Computed values

Ag1 Pd3 (Cmmm, #65), neutral vacant Ag site ($\mathrm{Va_{Ag}}$), 32-atom cell; r2SCAN; mean radial shift ⟨Δr⟩ of the defect's first neighbours (negative if inward) -0.053 angstrom; largest displacement of a host atom 0.091 angstrom
Ge1 La2 Ni4 Si3 (P-4m2, #115), neutral La-on-Ni antisite ($\mathrm{La_{Ni}}$) (site 2 of 3), 30-atom cell; r2SCAN; mean radial shift ⟨Δr⟩ of the defect's first neighbours (negative if inward) 0.396 angstrom; largest displacement of a host atom 0.407 angstrom
Fe2 Ge1 P1 Y1 (I4mm, #107), neutral vacant Y site ($\mathrm{Va_{Y}}$), 25-atom cell; r2SCAN; mean radial shift ⟨Δr⟩ of the defect's first neighbours (negative if inward) -0.003 angstrom; largest displacement of a host atom 0.054 angstrom
La2Pd4As3Te (P-4m2), neutral As-on-Pd antisite (site 3 of 3), 30-atom cell; r2SCAN; mean radial shift ⟨Δr⟩ of the defect's first neighbours (negative if inward) 0.225 angstrom; largest displacement of a host atom 0.884 angstrom
Cs3 H5 Pd1 (P4/mbm, #127), neutral vacant H site ($\mathrm{Va_{H}}$) (6-fold site), 36-atom cell; r2SCAN; mean radial shift ⟨Δr⟩ of the defect's first neighbours (negative if inward) 0.066 angstrom; largest displacement of a host atom 0.111 angstrom
Ge4 Rh5 Sr2 (Fmmm, #69), neutral vacant Rh site ($\mathrm{Va_{Rh}}$) (site 3 of 3), 33-atom cell; r2SCAN; mean radial shift ⟨Δr⟩ of the defect's first neighbours (negative if inward) -0.002 angstrom; largest displacement of a host atom 0.225 angstrom
TaCo2Ni (P4/mmm), neutral Co-on-Ni antisite, 32-atom cell; r2SCAN; mean radial shift ⟨Δr⟩ of the defect's first neighbours (negative if inward) -0.004 angstrom; largest displacement of a host atom 0.027 angstrom
La1 O6 Sc2 Y1 (Pmn2$_1$, #31), neutral vacant La site ($\mathrm{Va_{La}}$), 40-atom cell; HSE06; mean radial shift ⟨Δr⟩ of the defect's first neighbours (negative if inward) 0.175 angstrom; largest displacement of a host atom 0.240 angstrom